RuNb2O5 (P-1) by r²SCAN => V/N 13.9 Å³/atom
Cd4BeO5 (I41/amd) by r²SCAN => total magnetic moment per atom 0.00 μB per atom